Relaxed structures from a DFT study of Mn substituting for Sc at the coincidence interface of Al3Sc(111) with Si-terminated 3C-SiC(111)

They can include metastable forms and reference structures, such as a clean host or a free molecule. Learned potentials proposed many of the starting structures, and made any amorphous part.

A slab (Al72C52MnSc23Si52, net moment 4.9 μB), relaxed in r2SCAN with the first 42 atoms held:
200
Lattice="11.5584 0 0 -5.7792 10.0099 0 0 0 35.03" pbc="T T F"
Si 0.038 0.011 13.966
Si 3.166 0.738 13.956
Si 6.247 1.494 13.966
Si 9.35 2.297 14.007
Si 0.934 3.042 13.97
Si 4.047 3.822 13.999
Si 7.133 4.646 13.97
Si -1.353 5.386 13.966
Si 1.764 6.127 13.999
Si 4.901 6.952 13.999
Si -3.546 7.731 13.956
Si -0.467 8.432 13.956
Si 2.645 9.213 13.97
C 1.39 1.29 14.541
C 4.519 2.018 14.539
C -3.136 5.917 14.541
C -0.034 6.62 14.539
C 6.227 8.263 14.539
C -2.209 8.97 14.476
C 0.899 9.693 14.541
C 9.83 0.523 14.655
C 7.574 2.768 14.655
C -0.912 3.6 14.655
C 2.263 4.312 14.652
C 5.369 5.163 14.652
C 3.079 7.427 14.652
Al 4.756 1.57 16.538
Al -0.542 6.639 16.538
Al 6.497 8.692 16.538
Al 1.865 1.313 16.568
Al 10.68 1.352 16.554
Al 7.867 1.618 16.554
Al -2.055 3.921 16.554
Sc 6.381 3.928 16.563
Sc 0.688 4.052 16.563
Al -3.393 6.317 16.568
Sc 3.642 8.921 16.563
Al 0.681 9.271 16.568
Al 3.391 4.073 16.657
Al 5.011 6.259 16.657
Al 2.309 6.569 16.657
Sc -2.209 8.97 16.673
Mn 9.797 0.501 4.723
Si 9.358 2.265 6.436
Si 2.71 9.249 6.439
Si 5.764 10.006 6.437
Si 3.117 0.763 6.509
Si 6.251 1.522 6.499
Si 0.893 3.062 6.5
Si 4.013 3.838 6.508
Si 7.125 4.595 6.511
Si -1.317 5.37 6.512
Si 1.802 6.154 6.51
Si 4.902 6.928 6.499
Si -3.552 7.685 6.51
Si -0.423 8.465 6.51
C 1.344 1.271 7.072
C 4.462 2.039 7.067
C 7.575 2.807 7.074
C -0.88 3.58 7.074
C 2.234 4.351 7.072
C 5.346 5.121 7.072
C -3.1 5.886 7.072
C 0.016 6.663 7.072
C 3.128 7.434 7.076
C 6.238 8.203 7.072
C -2.21 8.97 7.065
C 0.912 9.737 7.072
C 9.798 0.501 7.182
Si 9.799 0.501 9.007
Si 1.341 1.274 8.973
Si 4.46 2.039 8.977
Si 7.575 2.801 8.974
Si -0.88 3.578 8.974
Si 2.235 4.354 8.982
Si 5.345 5.117 8.982
Si -3.103 5.885 8.981
Si 0.016 6.662 8.98
Si 3.132 7.436 8.977
Si 6.235 8.205 8.973
Si -2.21 8.972 8.973
Si 0.915 9.739 8.974
C 4.909 0.242 9.568
C 8.018 1.012 9.598
C -0.427 1.797 9.598
C 2.68 2.562 9.58
C 5.792 3.319 9.581
C 8.899 4.087 9.581
C 0.456 4.868 9.582
C 3.57 5.634 9.588
C 6.676 6.399 9.581
C -1.768 7.171 9.568
C 1.357 7.941 9.582
C 4.467 8.708 9.6
C -3.988 9.488 9.569
Si 4.91 0.236 11.463
Si 8.02 1.014 11.481
Si -0.43 1.795 11.481
Si 2.688 2.557 11.477
Si 5.794 3.31 11.478
Si 8.901 4.085 11.476
Si 0.448 4.87 11.478
Si 3.571 5.633 11.487
Si 6.676 6.407 11.478
Si -1.775 7.173 11.464
Si 1.349 7.938 11.478
Si 4.473 8.716 11.484
Si -3.984 9.494 11.463
C 0.018 0.01 12.074
C 3.134 0.768 12.055
C 6.253 1.514 12.075
C 9.35 2.298 12.106
C 0.897 3.086 12.088
C 4.023 3.842 12.099
C 7.118 4.59 12.084
C -1.341 5.369 12.07
C 1.793 6.139 12.099
C 4.897 6.918 12.103
C -3.556 7.689 12.054
C -0.426 8.444 12.054
C 2.7 9.226 12.087
Al 0.627 2.307 18.893
Sc 3.476 2.3 18.897
Al 6.432 2.309 18.888
Sc 9.351 2.298 18.925
Al 7.925 4.747 18.894
Al -0.738 4.821 18.887
Sc 6.508 7.219 18.896
Sc 0.731 7.385 18.896
Al 2.163 9.848 18.892
Al 5.023 9.772 18.888
Al 2.081 4.808 18.964
Al 5.034 4.756 18.964
Al -2.153 7.3 18.951
Al 3.602 7.339 18.964
Al -3.681 9.759 18.95
Al -0.787 9.853 18.95
Sc 0.67 0.623 21.25
Sc -2.194 5.626 21.25
Al 3.559 0.627 21.293
Sc 6.465 0.644 21.25
Al 9.355 0.621 21.281
Al -0.756 3.138 21.282
Al 2.107 3.135 21.282
Al 5.007 3.128 21.289
Al 7.9 3.133 21.281
Al 0.686 5.647 21.29
Sc 3.574 5.634 21.279
Al 6.47 5.613 21.281
Al -3.64 8.126 21.293
Al 5.028 8.129 21.291
Al -0.756 8.15 21.294
Al 2.143 8.153 21.282
Al -0.767 1.463 23.632
Al 2.12 1.46 23.645
Al 5.022 1.465 23.644
Al 7.911 1.469 23.631
Al -2.201 3.961 23.631
Al 3.573 3.962 23.649
Al -3.643 6.463 23.645
Al -0.76 6.465 23.643
Al 2.127 6.473 23.649
Al 5.025 6.469 23.649
Al -5.097 8.973 23.643
Al 0.687 8.98 23.643
Sc 0.689 3.966 23.658
Sc 6.463 3.969 23.657
Sc -2.205 8.971 23.677
Sc 3.573 8.968 23.658
Al 0.682 2.327 26.044
Sc 3.576 2.283 25.955
Al 6.467 2.327 26.041
Sc 9.354 2.298 25.983
Al -0.736 4.783 26.04
Al 7.886 4.784 26.043
Sc 0.672 7.31 25.956
Sc 6.478 7.311 25.956
Al 2.156 9.793 26.044
Al 4.993 9.795 26.041
Al 2.16 4.816 26.133
Al 4.992 4.817 26.132
Al -2.204 7.33 26.064
Al 3.574 7.271 26.134
Al -3.627 9.792 26.063
Al -0.784 9.792 26.064
Sc 0.677 0.634 28.345
Sc 6.472 0.636 28.347
Sc -2.203 5.625 28.345
Al 2.07 3.14 28.374
Al 5.08 3.142 28.371
Al 0.664 5.573 28.372
Al 6.49 5.58 28.372
Al 2.167 8.187 28.373
Al 4.981 8.186 28.372
Al 9.355 0.603 28.529
Al -0.735 3.144 28.528
Al 7.887 3.148 28.527
Al 3.574 0.642 28.554
Al -3.658 8.13 28.552
Al -0.749 8.133 28.554
